Simulation summary

According to r2SCAN+rVV10, Sc4Bi3Te (Cmmm) has a V/N of 26 Å³ per atom.